Computed values

formula, system, theory, remark, number of free carriers per dopant in the host's bands
4H-SiC (P63mc) with a substitutional O concentration of 1.3×10²¹/cm³ (2.78% of Si lattice sites), "periodic dopant array (neutral), hexagonal site, first shell 4 C, lattice not relaxed for doping (undoped r2SCAN), Cs point group at the site, without SOC", LAK on r²SCAN geometries, "not checked against measurements; another form is close in energy, and other methods may prefer it; one dopant per cell can't show mixed charge states", 0.00
"GaAlAs2:O (P-4m2, [O] = 3.4×10²⁰ cm⁻³, 1.56% of As sites)", "ordered alloy, periodic array of neutral dopants, at the undoped r2SCAN lattice, site symmetry mm2, no spin-orbit coupling", DFT (r2SCAN), "not checked against measurements; another form is close in energy, and other methods may prefer it; one dopant per cell can't show mixed charge states", 0.00
"Al-substituted GaN (P63mc, Ga-site dopant fraction 2.78%, dopant concentration 1.2×10²¹ cm⁻³)", "neutral dopants arranged periodically, fixed undoped r2SCAN cell, without spin-orbit interaction", DFT (r2SCAN), not checked against measurements, 0.00
"Bi-substituted AlN (P63mc, N-site dopant fraction 2.78%, dopant concentration 1.3×10²¹ cm⁻³)", "neutral dopants arranged periodically, fixed undoped r2SCAN cell, without spin-orbit interaction", DFT (r2SCAN), not checked against measurements, 0.00